Computed values

orthorhombic BiHf in Cmcm by DFT (r2SCAN) → interband ε_2 at 3 eV 16, interband ε_2 at 5 eV 13
hexagonal SnGaHf4C2 in P-6m2 by DFT (r2SCAN) → interband ε_2 at 0.5 eV 32, interband ε_2 at 0.75 eV 27, interband ε_2 at 1 eV 27, interband ε_2 at 1.25 eV 26, interband ε_2 at 1.5 eV 24, interband ε_2 at 2 eV 17